Compound & Space group & Functional & Result \\
\hline
tetragonal Ca$_2$LaAu$_2$ & No. 127 & r²SCAN & nearest neighbours (Au–Au) 2.93 Å; nearest neighbours (La–Au) 3.10 Å; nearest neighbours (Ca–Au) 3.22 Å \\
monoclinic C$_9$H$_{10}$BrNO & No. 9 & r2SCAN+rVV10 shifted to the HSE06 gap & refractive index at 589 nm (perpendicular to the ab plane) 1.59; refractive index at 589 nm (along b) 1.76; refractive index at 589 nm (along a) 2.11 \\
tetragonal Ba$_2$Ag$_7$In & No. 115 & r²SCAN & field gradient Vzz (Ba) -3.17 ×10²¹ V/m²; field gradient's asymmetry (Ba) 0.24; quadrupole coupling size (Ba) 18.1 MHz; highest NQR line (Ba) 9.12 MHz; field gradient Vzz (In) -7.28 ×10²¹ V/m²; field gradient's asymmetry (In) 0.00 \\
C6H4BrCu2N5 & Cc & HSE06 & computed band gap 2.4 eV \\
monoclinic Rb$_3$MnNp$_2$Te$_6$ & No. 12 & r2SCAN+rVV10 & plasma frequency 0.95 eV; rms Fermi velocity 2.44 ×10⁵ m/s; resistivity times mean free path 149 ×10⁻¹⁶ Ω m²; lowest plasma frequency 0.10 eV; highest plasma frequency 1.17 eV; resistivity times mean free path along best axis 98.1 ×10⁻¹⁶ Ω m² \\
TiRh4Zn2Si & P4/mmm & r²SCAN & mean Bader basin volume (Ti) 9.0 Å³; mean Bader basin volume (Rh) 16.5 Å³; mean Bader basin volume (Zn) 10.4 Å³; mean Bader basin volume (Si) 10.7 Å³ \\
tetragonal Ag$_2$InAlTe$_4$ & No. 82 & r²SCAN & r2SCAN gap without the coupling 1.12 eV \\
BaBiO(AsO4) & P-1 & HSE06 & computed band gap 4.8 eV \\
tetragonal Fe$_2$Ni$_9$Zn & No. 123 & r²SCAN & colour CIELAB (L*) 87; colour CIELAB (a*) -1; colour CIELAB (b*) 3; colour CIELAB (C*) 4 \\
BaPdAu & P-6m2 & r²SCAN & states at the Fermi level 0.34 per eV per atom \\
orthorhombic Ca$_3$Ir$_4$Ge$_4$ & No. 71 & r²SCAN & plasma frequency 3.54 eV; rms Fermi velocity 4.89 ×10⁵ m/s; resistivity times mean free path 20.5 ×10⁻¹⁶ Ω m²; lowest plasma frequency 2.13 eV; highest plasma frequency 4.79 eV; resistivity times mean free path along best axis 13.1 ×10⁻¹⁶ Ω m² \\
ScAg3Zn4 & P4/mmm & r²SCAN & mean Bader basin volume (Sc) 11.6 Å³; mean Bader basin volume (Ag) 18.9 Å³; mean Bader basin volume (Zn) 15.3 Å³ \\